Simulation summary

1. RbNaO in R-3m, No. 166: r2SCAN+rVV10 shear modulus of elasticity 8 GPa, Young's modulus E 20 GPa